Computed values

Task: estimate the HSE06 result for MgZrSi₂O₇ (space group C2).
Answer: calculated E_gap 6.4 eV